DFT results

r2SCAN meta-GGA run on reduced-density amorphous InGaZnO4 (ρ = 5.24 g cm⁻³), In atom (neighbours O at 2.08, 2.08, 2.09, 2.20 and 2.28 Å; nearest metal Zn at 3.09 Å; 4.31 Å from the defect) at an O vacancy holding one H (charge 0; as H on metal; the missing O was bonded to 2 In and 2 Zn; nearest metals In at 2.0 Å, Zn at 2.2 Å, Zn at 2.2 Å, In at 2.2 Å and Ga at 2.7 Å) (remark: a learned potential made the glass; it may ionize in a larger cell; this form is never the stable one in HSE06) finished: s contribution to the local spin moment in the PAW sphere = 0.005 electrons, spin-up minus spin-down p occupancy of the atom's PAW sphere = 0.003 electrons, d-projected spin population within the atomic PAW sphere = 0.001 electrons